Simulation summary

DFT (r2SCAN) run on Ca4Pd2PtAg [R-3m] (remark: metallic, and in good metals electrons carry most of the heat) finished: K/μ = 2.26, longitudinal sound velocity = 3.86 km/s, transverse acoustic velocity = 2.03 km/s, Debye sound velocity vD = 2.27 km/s, Debye temperature = 241 K, amorphous limit of the lattice thermal conductivity = 0.56 W m-1 K-1
DFT (r2SCAN) run on CaAuSb [P63mc] (remark: metallic, and in good metals electrons carry most of the heat) finished: K/μ = 1.73, longitudinal sound velocity = 3.34 km/s, transverse acoustic velocity = 1.91 km/s, Debye sound velocity vD = 2.12 km/s, Debye temperature = 216 K, amorphous limit of the lattice thermal conductivity = 0.46 W m-1 K-1